Formula; Symmetry; Method; Average DOS within approximately ±0.2 eV of the Fermi level [states/eV per atom]
LaNi2B2C; I4/mmm; PBEsol; 0.367